Computed values

the SiO2 (110) surface in I-4, No. 82 (film 18.8 angstroms in thickness) was studied in PBE+D3(BJ) (remark: doubtful: it includes the strain energy of another functional's geometry), where its surface energy per unit area equals 1.6 J m⁻². As measured, SiO2 (phase not stated) has a mean surface energy of 0.2577 J/m² (powder, filler surface in air, sum of dispersion and polar components, gravimetric wetting measurement).
The (110) surface of CuSn4 in Ccce (11.1 Å film) was studied in DFT (r2SCAN) (remark: doubtful: it includes the strain energy of another functional's geometry), where its surface energy per unit area equals 0.4 J m⁻².
The (101) surface of CsFe2As2 in I4/mmm (10.8 Å film) was studied in DFT (r2SCAN) (remark: doubtful: it includes the strain energy of another functional's geometry), where its surface energy per unit area equals 0.6 J m⁻².
Within DFT (PBEsol), the (10-10) surface of FePd in P63/mmc (9.3 Å film) is found to have a surface energy per unit area of 1.8 J m⁻².